{"compound": "beryllium platinum selenide (Be2PtSe3)", "space_group": "Cc", "method": "r2SCAN", "theoretical energy gap [eV]": 0.00}
{"compound": "Re2O5(SO4)2", "space_group": "Pbcm", "method": "DD-r2SCANH with spin-orbit coupling", "theoretical energy gap [eV]": 4.79}